Calculated properties

[TM] VPtS3Se in P3m1, spins alternating (10-10) planes: magnetic moment per atom = 0.00 μ_B/atom
[PBEsol+D3(BJ)] C4H4O2 in P21: electron effective mass = 1.94 m0
[SevenNet-l3i5 (machine-learned potential)] Cr2HfN in Cmmm (remark: doubtful: the cell is unstable against strain in DFT): modulus of rigidity (Hill average) = 60.73 GPa, Hill-averaged Young's modulus = 164.5 GPa, νH = 0.354, speed of sound (longitudinal, polycrystalline) = 5.237 km/s, transverse elastic wave velocity in the polycrystal = 2.487 km/s, Debye temperature ΘD from the average sound velocity = 358.6 K
[r2SCANh] In2YAgI6 in R3: theoretical direct gap Eg,dir = 2.658 eV